| Formula | Symmetry | Method | Remark | Formation energy [eV/atom] |
|---|---|---|---|---|
| Br4KSb | No. 12 | r²SCAN+D3(BJ) | - | -1.27 |
| Ag3CrO4Rb2 | No. 72 | PBE+U | - | -1.02 |
| MoNb2S2Se4 | No. 156 | HSE06+D3(BJ) | doubtful: it includes the strain energy of another functional's geometry | -0.91 |
| alpha-Li6O6U | - | LDA | doubtful: it includes the strain energy of another functional's geometry | -2.69 |